First-principles data

Q: What does HSE06 give for C_O in hafnium zirconate (HfZrO4) [No. 7] (1Hf+2Zr-coordinated O site (mean 2.11 Å), net spin polarization 0 μB in the 0 charge state and 1 μB in the -1 charge state, -1 state taken in its metastable configuration) (remark: one charge is never the lowest (negative U); a lower electronic state was found; one vibration describes it poorly; such values missed their lab check)?
A: The Huang–Rhys factor S for relaxation in charge state 0 from the geometry of charge state -1 is 25, the effective vibrational quantum ħΩ at charge 0 along the generalized coordinate Q between charge states 0 and -1 is 56 meV and the effective vibrational quantum ħΩ at charge -1 along the generalized coordinate Q between charge states 0 and -1 is 34 meV.

Task: estimate the DD-r2SCAN result for interstitial N in α-Al2O3 [R-3c] (net spin 2 μB at charge +1 and 1 μB at charge 0) (remark: the same atoms are lower as another defect; one vibration describes it poorly; such values missed their lab check).
Answer: Huang–Rhys factor S for relaxation in charge state +1 from the geometry of charge state 0 24, effective vibrational quantum ħΩ at charge +1 along the generalized coordinate Q between charge states +1 and 0 62 meV, Huang–Rhys factor S for relaxation in charge state 0 from the geometry of charge state +1 30, effective vibrational quantum ħΩ at charge 0 along the generalized coordinate Q between charge states +1 and 0 73 meV and emission linewidth at 0 K for hole capture by the 0 charge state 0.65 eV